{"compound": "CrMn", "space_group": "P4/mmm, no. 123", "method": "DFT (r2SCAN)", "largest site-resolved magnetic moment [μB]": 3.89, "magnetization [T]": 0.07, "unsigned degree of spin polarisation at EF [%]": 7}
{"compound": "AgCuSe (copper silver selenide)", "space_group": "Cmcm, no. 63", "method": "r²SCAN+rVV10", "ρ [g/cm^3]": 7.39, "cohesive energy per atom [eV per atom]": 3.38, "DOS at EF [per eV per atom]": 0.051, "measured": "AgCuSe (eucairite): density 7.887 g/cm³ (X-ray density)"}
{"compound": "Rh2Sb", "space_group": "Fm-3m, no. 225", "method": "DFT (r2SCAN)", "net magnetization [μB per atom]": 0.00}
{"compound": "CuLaSeTe", "space_group": "P2_1/c, no. 14", "method": "DFT (PBE)", "formation energy per atom [eV per atom]": -1.22}
{"compound": "Cl2NiO2Sr2", "space_group": "I4/mmm, no. 139", "method": "r²SCAN+U", "largest site-resolved magnetic moment [μB]": 1.63, "magnetization [T]": 0.00, "lowest energy among non-FM spin configurations, referenced to FM [meV per magnetic atom]": -102}
{"compound": "NiPSc", "space_group": "F-43m, no. 216", "method": "DFT (r2SCAN)", "net magnetization [μB per atom]": 0.00}
{"compound": "Be5Se4I2", "space_group": "P-4m2", "method": "r²SCAN+rVV10", "formation energy per atom [eV per atom]": -0.84}
{"compound": "K2Ca2CuO2(CO3)2", "space_group": "Ccce", "method": "r²SCAN linear response, Monte Carlo", "Néel point calculated by the linear-response method [K]": 212}